DFT results

Compound	System	Method	Remark	Result
(111)-oriented polar orthorhombic Hf0.5Zr0.5O2 (space group Pca2_1) between short-circuited nitrogen-terminated WN(0001) electrodes	6-cation-plane slab with ordered cations, WN in the NiAs structure epitaxially strained to the slab, atomically abrupt contacts, no domain walls, zero of polarization at cubic fluorite	LDA on r2SCAN+rVV10 geometries	the same calculation in r2SCAN+rVV10 missed its lab check; an electrode reconstructed; includes any change in the interface's bonding	n-type SBH difference between polarization states (away from minus toward the electrode) -0.56 eV
short-circuited metal-ferroelectric-metal capacitor of P4mm PbTiO3(001) with VO2-terminated SrVO3(001) as the metal	17-cation-layer film, PbO termination, SrVO3 (cubic perovskite) strained to the film lattice, abrupt monodomain model	LDA on r2SCAN+rVV10 geometries	the same calculation in r2SCAN+rVV10 missed its lab check; carriers spilled into the film in r2SCAN+rVV10, so barriers and fields reflect a pinned band edge, not the interface; includes any change in the interface's bonding	n-type SBH difference between polarization states (away from minus toward the electrode) 0.94 eV
parallel-plate capacitor of wurtzite-type Al0.67Sc0.33N(0001) with both Pt(111) plates grounded	single-domain ordered-alloy slab with 16 cation planes, minority cations forming zigzag chains, fcc platinum strained to fit the slab, atomically abrupt interfaces	PBEsol on r2SCAN+rVV10 geometries	the same calculation in r2SCAN+rVV10 missed its lab check; includes any change in the interface's bonding	n-type SBH difference between polarization states (away from minus toward the electrode) -0.31 eV
parallel-plate capacitor of wurtzite-type AlN(0001) with both Mo(110) plates grounded	6 cation layers thick, bcc Mo strained to match the film, abrupt interfaces, single domain	LDA on r2SCAN+rVV10 geometries	the same calculation in r2SCAN+rVV10 missed its lab check; the film is so thin that its interfaces distort its middle; includes any change in the interface's bonding	n-type SBH difference between polarization states (away from minus toward the electrode) -0.59 eV
a shorted capacitor of wurtzite AlN (0001) between Ru(0001) electrodes	10 cation planes thick, hcp Ru strained to fit the film, abrupt single-domain model	RPBE on r2SCAN+rVV10 geometries	the same calculation in r2SCAN+rVV10 missed its lab check; sensitive to the k-mesh; includes any change in the interface's bonding	n-type SBH difference between polarization states (away from minus toward the electrode) -0.20 eV
a shorted capacitor of wurtzite AlN (0001) between Ni-ended NiSi2(001) electrodes	8 cation planes thick, fluorite-type NiSi2 strained to fit the film, abrupt single-domain model	r2SCAN+rVV10	this method missed its lab check; an electrode reconstructed; includes any change in the interface's bonding	n-type SBH difference between polarization states (away from minus toward the electrode) 0.73 eV; thick-film-scaled change in the interfacial barrier E_C − E_F on ferroelectric switching (P away from minus toward the electrode) 0.75 eV; effective screening length of the metal–ferroelectric interface 0.025 Å
a shorted capacitor of wurtzite Ga0.67Sc0.33N (0001) between N-ended TiN(111) electrodes	8 cation planes thick, ordered alloy with zigzag chains of the rarer cation, rock-salt TiN strained to fit the film, abrupt single-domain model	r2SCAN+rVV10	this method missed its lab check; includes any change in the interface's bonding	n-type SBH difference between polarization states (away from minus toward the electrode) 0.61 eV; thick-film-scaled change in the interfacial barrier E_C − E_F on ferroelectric switching (P away from minus toward the electrode) 0.64 eV; effective screening length of the metal–ferroelectric interface 0.025 Å
wurtzite-structured GaN(0001) thin film with titanium (0001) top and bottom electrodes shorted together	8 cation planes thick, hcp Ti strained to fit the film, single domain	LDA on r2SCAN+rVV10 geometries	the same calculation in r2SCAN+rVV10 missed its lab check; an electrode reconstructed; an interface reacted; carriers spilled into the film in r2SCAN+rVV10, so barriers and fields reflect a pinned band edge, not the interface; includes any change in the interface's bonding	n-type SBH difference between polarization states (away from minus toward the electrode) -1.17 eV
wurtzite-phase AlN (0001) layer between two grounded Al-terminated NiAl (001) contacts	monodomain ferroelectric 8 cation layers thick, CsCl-type NiAl constrained to its in-plane lattice, abrupt interfaces	LDA on r2SCAN+rVV10 geometries	the same calculation in r2SCAN+rVV10 missed its lab check; the electrode is strained by up to 6.0%; includes any change in the interface's bonding	n-type SBH difference between polarization states (away from minus toward the electrode) -0.85 eV
short-circuited metal-ferroelectric-metal capacitor of P4mm PbTiO3(001) with RuO2-terminated SrRuO3(001) as the metal	PbO-terminated film of 17 cation planes under -1% biaxial strain, cubic perovskite SrRuO3 electrodes coherently strained to the film, sharp interfaces, monodomain	PBEsol with a finer k-mesh on r2SCAN+rVV10 geometries	the same calculation in r2SCAN+rVV10 missed its lab check; sensitive to spin; carriers spilled into the film in r2SCAN+rVV10, so barriers and fields reflect a pinned band edge, not the interface; includes any change in the interface's bonding	n-type SBH difference between polarization states (away from minus toward the electrode) 1.22 eV
a shorted capacitor of polar (Pca21) ZrO2 (001) between LaO-ended LaNiO3(001) electrodes	8 cation planes thick, cubic perovskite LaNiO3 strained to fit the film, abrupt single-domain model, polarization counted from cubic fluorite	PBEsol on r2SCAN+rVV10 geometries	the same calculation in r2SCAN+rVV10 missed its lab check; the electrode is strained by up to 5.7%; an electrode reconstructed; includes any change in the interface's bonding	n-type SBH difference between polarization states (away from minus toward the electrode) 0.28 eV
short-circuited Pt(001)/PbTiO3(001)/Pt(001) capacitor with a tetragonal P4mm film	13 cation planes thick, ending in TiO2, fcc Pt strained to fit the film, abrupt single-domain model	RPBE on r2SCAN+rVV10 geometries	the same calculation in r2SCAN+rVV10 missed its lab check; a band edge is near the Fermi level in r2SCAN+rVV10, so carriers may spill into the film; includes any change in the interface's bonding	n-type SBH difference between polarization states (away from minus toward the electrode) 0.53 eV
Pca2_1 Hf0.5Zr0.5O2(001) ferroelectric capacitor with Cu(001) electrodes under short-circuit boundary conditions	8 cation layers, ordered cation arrangement, fcc copper pseudomorphic to the film, single ferroelectric domain, abrupt junctions, P relative to centrosymmetric cubic fluorite	PBEsol with a finer k-mesh on r2SCAN+rVV10 geometries	the same calculation in r2SCAN+rVV10 missed its lab check; includes any change in the interface's bonding	n-type SBH difference between polarization states (away from minus toward the electrode) -0.07 eV
short-circuited metal-ferroelectric-metal capacitor of P4mm KNbO3(001) with VO2-terminated SrVO3(001) as the metal	17-cation-layer film, KO termination, SrVO3 (cubic perovskite) strained to the film lattice, abrupt monodomain model	RPBE on r2SCAN+rVV10 geometries	the same calculation in r2SCAN+rVV10 missed its lab check; sensitive to the k-mesh; sensitive to spin; carriers spilled into the film in r2SCAN+rVV10, so barriers and fields reflect a pinned band edge, not the interface; includes any change in the interface's bonding	n-type SBH difference between polarization states (away from minus toward the electrode) 0.19 eV
wurtzite-phase Al0.67Sc0.33N (0001) layer between two grounded Al-terminated IrAl (001) contacts	thickness 8 cation layers, zigzag-chain ordering of the minority cation, IrAl in the CsCl structure strained to the film's in-plane lattice, single domain, abrupt interfaces	spin-polarized r2SCAN+rVV10 on geometries relaxed without spin	the same calculation in r2SCAN+rVV10 missed its lab check; the electrode is strained by up to 5.7%; includes any change in the interface's bonding	n-type SBH difference between polarization states (away from minus toward the electrode) -1.28 eV
short-circuited Al(001)/KNbO3(001)/Al(001) capacitor with a tetragonal P4mm film	17 cation planes thick, ending in KO, fcc Al strained to fit the film, abrupt single-domain model	LDA on r2SCAN+rVV10 geometries	the same calculation in r2SCAN+rVV10 missed its lab check; an electrode reconstructed; sensitive to the k-mesh; carriers spilled into the film in r2SCAN+rVV10, so barriers and fields reflect a pinned band edge, not the interface; includes any change in the interface's bonding	n-type SBH difference between polarization states (away from minus toward the electrode) 0.22 eV
parallel-plate capacitor of wurtzite-type AlN(0001) with both Nb(110) plates grounded	8 cation layers thick, bcc Nb strained to match the film, abrupt interfaces, single domain	r2SCAN+rVV10	this method missed its lab check; includes any change in the interface's bonding	n-type SBH difference between polarization states (away from minus toward the electrode) -0.56 eV; thick-film-scaled change in the interfacial barrier E_C − E_F on ferroelectric switching (P away from minus toward the electrode) -0.55 eV; effective screening length of the metal–ferroelectric interface -0.018 Å
(0001)-oriented wurtzite-type Al0.67Sc0.33N between W-terminated WN(0001) electrodes at zero bias	thickness 8 cation layers, zigzag-chain ordering of the minority cation, WN in the NiAs structure strained to the film's in-plane lattice, single domain, abrupt interfaces	spin-polarized r2SCAN+rVV10 on geometries relaxed without spin	the same calculation in r2SCAN+rVV10 missed its lab check; includes any change in the interface's bonding	n-type SBH difference between polarization states (away from minus toward the electrode) -0.95 eV
(001)-oriented polar orthorhombic Hf0.5Zr0.5O2 (space group Pca2_1) between short-circuited titanium-terminated TiN(111) electrodes	8 cation planes thick, ordered alloy, rock-salt TiN strained to fit the film, abrupt single-domain model, polarization counted from cubic fluorite, with 1 O removed for each outermost cation at its top interface, at the top electrode	RPBE on r2SCAN+rVV10 geometries	the same calculation in r2SCAN+rVV10 missed its lab check; a band edge is near the Fermi level in r2SCAN+rVV10, so carriers may spill into the film; includes any change in the interface's bonding	n-type SBH difference between polarization states (away from minus toward the electrode) 0.81 eV
shorted MIM structure with iridium-terminated IrAl(001) plates and a (001)-oriented P4mm BaTiO3 insulator	16 cation planes thick, ending in TiO2 below and BaO above, CsCl-type IrAl strained to fit the film, abrupt single-domain model, at the bottom electrode	RPBE on r2SCAN+rVV10 geometries	the same calculation in r2SCAN+rVV10 missed its lab check; the electrode is strained by up to 6.2%; a band edge may be pinned at the Fermi level; carriers spilled into the film in r2SCAN+rVV10, so barriers and fields reflect a pinned band edge, not the interface; includes any change in the interface's bonding	n-type SBH difference between polarization states (away from minus toward the electrode) 0.41 eV
parallel-plate capacitor of wurtzite-type GaN(0001) with both Ta(110) plates grounded	8 cation planes thick, bcc Ta strained to fit the film, single domain	RPBE on r2SCAN+rVV10 geometries	the same calculation in r2SCAN+rVV10 missed its lab check; an interface reacted; carriers spilled into the film in r2SCAN+rVV10, so barriers and fields reflect a pinned band edge, not the interface; includes any change in the interface's bonding	n-type SBH difference between polarization states (away from minus toward the electrode) -1.33 eV
short-circuited Ta(110)/Pca2_1-HfO2(001)/Ta(110) heterostructure	abrupt single-domain model, 8 cation planes across the film, bcc Ta lattice-matched to the film by strain, cubic fluorite as the polarization reference	TASK on r2SCAN+rVV10 geometries	the same calculation in r2SCAN+rVV10 missed its lab check; includes any change in the interface's bonding	n-type SBH difference between polarization states (away from minus toward the electrode) -0.51 eV
short-circuited Pt(001)/BaTiO3(001)/Pt(001) capacitor with a tetragonal P4mm film	17-cation-layer film, BaO termination, biaxial epitaxial strain of -2%, fcc-Pt strained to the film lattice, abrupt monodomain model	RPBE on r2SCAN+rVV10 geometries	the same calculation in r2SCAN+rVV10 missed its lab check; includes any change in the interface's bonding	n-type SBH difference between polarization states (away from minus toward the electrode) -0.41 eV
(001)-oriented polar orthorhombic Hf0.5Zr0.5O2 (space group Pca2_1) between short-circuited zirconium-terminated ZrB2(0001) electrodes	8-cation-plane slab with ordered cations, ZrB2 in the AlB2 structure epitaxially strained to the slab, atomically abrupt contacts, no domain walls, zero of polarization at cubic fluorite	PBEsol with a finer k-mesh on r2SCAN+rVV10 geometries	the same calculation in r2SCAN+rVV10 missed its lab check; includes any change in the interface's bonding	n-type SBH difference between polarization states (away from minus toward the electrode) 0.34 eV